Computed values

Within GGA-PBE, the (1 1 0) face of InCdNiLi (No. 216) (film 9.0 angstroms in thickness) is found to have a specific surface energy of 0.82 J m⁻².
The (0 0 1) face of WGeSi (No. 63) (film 9.3 angstroms in thickness) was studied in GGA-PBE, where its specific surface energy equals 1.86 J m⁻².
Within LDA, the (1 0 0) face of Mn5CaS6 (No. 12) (film 16.6 angstroms in thickness) (remark: not the ground state; doubtful: it includes the strain energy of another functional's geometry) is found to have a specific surface energy of 1.10 J m⁻².
Within r2SCAN+rVV10, the (0001) face of Ni3Hf (No. 166) (film 12.7 angstroms in thickness) is found to have a specific surface energy of 2.69 J m⁻².
The (0 1 0) face of Pt2GeSi (No. 11) (film 3.6 angstroms in thickness) was studied in PET-OMAD-S (machine-learned potential), where its specific surface energy equals 1.16 J m⁻².
Within PET-MAD-S 1.6 (machine-learned potential), the (1 1 1) face of L12 AlZr3 (film 7.5 angstroms in thickness) is found to have a specific surface energy of 1.79 J m⁻².
The (11-20) face of Ga3P2As (No. 156) (film 3.9 angstroms in thickness) was studied in WC, where its specific surface energy equals 0.63 J m⁻².
The (0 1 0) face of AlGa2As3 (No. 44) (film 6.0 angstroms in thickness) was studied in LDA (remark: doubtful: it includes the strain energy of another functional's geometry), where its specific surface energy equals 0.83 J m⁻².